{"formula": "Ac2MgNpS6", "sg": "P2_1/c, no. 14", "xc": "r²SCAN+rVV10", "site-resolved magnetic moment (Np) [μ_B]": 2.90}
{"formula": "CoCr2Se4", "sg": "Fd-3m, no. 227", "xc": "r²SCAN", "site-resolved magnetic moment (Co) [μ_B]": -2.35, "site-resolved magnetic moment (Cr) [μ_B]": 2.83, "site-resolved magnetic moment (Se) [μ_B]": -0.12}
{"formula": "Li2SrPaBr8", "sg": "P-1, no. 2", "xc": "r²SCAN+rVV10", "site-resolved magnetic moment (Pa) [μ_B]": 0.97}
{"formula": "Ba2FeV2O9", "sg": "P2_1/m, no. 11", "xc": "r²SCAN+U", "site-resolved magnetic moment (Fe) [μ_B]": 3.35}
{"formula": "Co5Zn", "sg": "P-62m, no. 189", "xc": "r²SCAN", "site-resolved magnetic moment (Zn) [μ_B]": -0.05}
{"formula": "RbLi4Ag3Cl12", "sg": "Im-3, no. 204", "xc": "r²SCAN", "site-resolved magnetic moment (Ag) [μ_B]": 0.25, "site-resolved magnetic moment (Cl) [μ_B]": 0.09}
{"formula": "K2CrNp2S6", "sg": "C2/m, no. 12", "xc": "r²SCAN+rVV10", "site-resolved magnetic moment (Cr) [μ_B]": 2.88}
{"formula": "Y2FeIn", "sg": "P4/mmm, no. 123", "xc": "r²SCAN", "site-resolved magnetic moment (Y) [μ_B]": -0.20, "site-resolved magnetic moment (Fe) [μ_B]": 2.80, "site-resolved magnetic moment (In) [μ_B]": 0.03}
{"formula": "CaPuBr6", "sg": "R-3, no. 148", "xc": "r²SCAN+U", "site-resolved magnetic moment (Pu) [μ_B]": 4.06, "site-resolved magnetic moment (Br) [μ_B]": -0.04}
{"formula": "Cs3Pu3SbS8", "sg": "R-3m, no. 166", "xc": "r²SCAN+rVV10", "site-resolved magnetic moment (Pu) [μ_B]": 4.51}
{"formula": "K6NbP4", "sg": "P6_3mc, no. 186", "xc": "r²SCAN+rVV10", "site-resolved magnetic moment (Nb) [μ_B]": -0.09}
{"formula": "Ba2MnPuO6", "sg": "Fm-3m, no. 225", "xc": "r²SCAN+U", "site-resolved magnetic moment (Mn) [μ_B]": 3.85, "site-resolved magnetic moment (Pu) [μ_B]": 2.63, "site-resolved magnetic moment (O) [μ_B]": -0.08}
{"formula": "Y5GaBi2", "sg": "Pnma, no. 62", "xc": "r²SCAN+rVV10", "site-resolved magnetic moment (Ga) [μ_B]": -0.07}
{"formula": "AcAg2HgF8", "sg": "P-1", "xc": "r²SCAN", "site-resolved magnetic moment (Ag) [μ_B]": 0.32}
{"formula": "SrAgCrF6", "sg": "P2_1/c, no. 14", "xc": "r²SCAN+U", "site-resolved magnetic moment (Cr) [μ_B]": 2.39}
{"formula": "Sc2ZrZn2", "sg": "P4/mbm", "xc": "r²SCAN", "site-resolved magnetic moment (Sc) [μ_B]": 0.12, "site-resolved magnetic moment (Zr) [μ_B]": 0.36}